{"formula": "Hf4Al2CN", "sg": "No. 164", "case": "(11-20) face, slab thickness = 8.0 Å", "xc": "PBEsol", "electronic DOS in a window of about ±0.2 eV centered on the Fermi energy [states/eV per atom]": 0.607}
{"formula": "In4NSb3", "sg": "Amm2", "xc": "rSCAN", "electronic DOS in a window of about ±0.4 eV centered on the Fermi energy [states/eV per atom]": 0.272}
{"formula": "Ga4AlP2As3", "sg": "No. 160", "case": "(11-20) face, slab thickness = 7.9 Å", "xc": "optB88-vdW", "calculated VBM–CBM gap [eV]": 1.1}
{"formula": "TiMoN2", "sg": "No. 187", "xc": "PBEsol", "electronic DOS in a window of about ±0.2 eV centered on the Fermi energy [states/eV per atom]": 0.343, "mean carrier speed at the Fermi energy [10⁵ m/s]": 2.081}